DFT results

Calculations on SrCaZn₄Bi₄ (No. 10) with PBEsol yield a d_avg (Zn site to first-shell neighbours) of 2.921 angstrom.